At the r2SCAN meta-GGA level, a neutral indium interstitial in AgAu9In2 [P4/mmm] (24-site supercell) shows a largest host-atom relaxation distance of 1.317 Å.
According to rVV10, a neutral In vacancy (site 2 of 5) in In5GaSe6 [P3m1] (36-atom cell, from the pure elements) (remark: doubtful) has an energy of formation of 2.4 eV.
According to HSE06 hybrid DFT, a neutral silicon vacancy defect (site 6 of 11) in C3Si11 [Cm] (supercell of 42 atoms, under carbon-rich conditions) (remark: doubtful: it includes the strain energy of another functional's geometry) has an energy of formation of 1.8 eV.
At the DFT (PBEsol) level, a neutral zinc vacancy defect in AgPt2Sc4Zn [R-3m] (relative to the pure elements, supercell of 32 atoms) shows an energy of formation of 0.9 eV.
According to DD-RSH-CAM, a neutral Al vacancy (site 1 of 2) in Ga3Al4N7 [C2/m] (42-atom cell) has a calculated energy of the lowest unoccupied state relative to the highest occupied state of 0.000 eV, a net magnetic moment of the simulation cell (spin only) of 3 μ_B and a largest on-site spin moment of 0.471 μ_B.
According to r2SCAN meta-GGA, a neutral platinum vacancy defect (site 1 of 2) in Ba2GePt6Sn [C2/m] (relative to the pure elements, supercell of 30 atoms) has an energy of formation of 0.7 eV.
According to r2SCAN+rVV10, the (001) surface of Nb2Ni7 [C2/m] (5.9 Å film) has an electron work function of 5.1 eV.
At the HSE12s level, the (11-20) face of Fe2MnNi [P3m1] (3.7 Å thick film) (remark: doubtful: it includes the strain energy of another functional's geometry) shows a surface energy per unit area of 1.1 J/m².
According to DFT-LDA, a neutral vanadium antisite on the tellurium site (site 1 of 4) in Mo3Te8V [P-6m2] (relative to the pure elements, supercell of 36 atoms) (remark: doubtful: it includes the strain energy of another functional's geometry) has an energy of formation of 3.0 eV.
According to r2SCAN meta-GGA, neutral oxygen at an interstitial site in Pb4Sn3Te7 [P-1] (relative to the pure elements, supercell of 28 atoms) (remark: doubtful: it includes the strain energy of another functional's geometry) has an energy of formation of -0.4 eV.
According to BEEF-vdW, CaHf2N4Sc [Imma] has a DOS near EF (about ±0.4 eV) of 0.171 states/eV per atom.
According to r2SCAN meta-GGA, Ag2AuIn [P-3m1] has a DOS near EF (about ±0.2 eV) of 0.283 states/eV per atom and a mean carrier speed at the Fermi energy of 10.99 10⁵ m/s.
At the HSE06 hybrid DFT level, a neutral silver vacancy defect in Ag3Te [Pm-3m] (32-site supercell) shows a DOS near EF (about ±0.4 eV) of 0.189 states/eV per atom.
At the r2SCAN meta-GGA level, Z-phase CrNTa [P4/nmm] shows a lattice parameter a of 2.996 Å, a c-axis lattice parameter of 7.367 Å, a density of 12.40 g/cm³, an average nearest-neighbor distance of 2.100 Å and an avg. NN distance (Cr) of 2.077 Å.
At the HSE06 hybrid DFT level, substitutional rubidium on the cesium site in CsI4In2Tl [P2/m] (substitution level 1/4) shows an energy of substitution of 0.0 eV.
According to PBEsol+DMFT, Co2P2Zr [Fmmm] has a calculated E_gap of 0.0 eV.
According to HSE06 hybrid DFT, a neutral lanthanum interstitial in CaLa3Te4 [P63/mmc] (relative to the pure elements, supercell of 64 atoms) (remark: doubtful: it includes the strain energy of another functional's geometry) has an energy of formation of 2.3 eV.
According to mBEEF, a neutral germanium antisite on the tin site in AgAs4GeSn2 [I-42m] (32-site supercell) has a DOS near EF (about ±0.4 eV) of 0.296 states/eV per atom.
According to DFT-LDA, Ni6Sb [P4/mmm] has a DOS near EF (about ±0.4 eV) of 1.477 states/eV per atom, a spin polarization around the Fermi energy of -22.91 % and a largest on-site spin moment of 0.456 μ_B.
At the r2SCAN+D3(BJ)-ATM level, O6VY3 [R-3] shows a largest on-site spin moment of 1.681 μ_B.
At the DFT-LDA level, the (11-20) face of CCr2N3Ti2 [R-3m] (7.4 Å thick film) shows a DOS near EF (about ±0.2 eV) of 0.650 states/eV per atom and a largest on-site spin moment of 0.003 μ_B.
According to SOGGA, Ca2SrZn2 [C2/m] has a DOS near EF (about ±0.4 eV) of 0.864 states/eV per atom.
According to r2SCAN+SOC, the (10-10) face of Mg2RhSi [P63/mmc] (7.2 Å thick film) has an electron work function of 3.7 eV.
According to DFT-LDA, the (010) face of Co2Hf2Zn [Immm] (10.3 Å thick film) has a DOS near EF (about ±0.2 eV) of 0.831 states/eV per atom.
According to r2SCAN meta-GGA, GeTi2 [P4/nmm] has a DOS near EF (about ±0.4 eV) of 0.851 states/eV per atom.
At the HSE06 hybrid DFT level, a neutral Mg vacancy (site 2 of 2) in Mg2IrInO6 [R3] (40-atom cell) (remark: not the ground state) shows a calculated energy of the lowest unoccupied state relative to the highest occupied state of 0.000 eV, a net magnetic moment of the simulation cell (spin only) of 8 μ_B and a largest on-site spin moment of 1.354 μ_B.
According to HISS, substitutional zirconium on the calcium site (18-fold site) in Au9Ca3Sn2 [C2/m] (substitution level 1/6) has a DOS near EF (about ±0.4 eV) of 0.346 states/eV per atom.
According to LAK, B2C2HfSr [P-3m1] has a DOS near EF (about ±0.4 eV) of 0.177 states/eV per atom.
According to PET-OMat-S (machine-learned potential), substitutional silicon on the gallium site (site 1 of 7) in Ga7P2Sb5 [Cm] (substitution level 1/21) has an energy of substitution of 0.7 eV.
At the HSE06 hybrid DFT level, the (100) face of GaLa2Ni2 [Cmmm] (9.8 Å thick film) shows an electron work function of 2.9 eV.
According to HSE06 hybrid DFT, N8ReSi5 [P1] (intermediate pair configuration) (remark: doubtful: the reference from which the result counts may be unsound) has an E(pair) − E(isolated defects) of -0.573 eV.
According to MACE-MPA-0 (machine-learned potential), Mo3NiRu2 [P-6m2] has a formation energy from the elements of 0.1 eV per atom.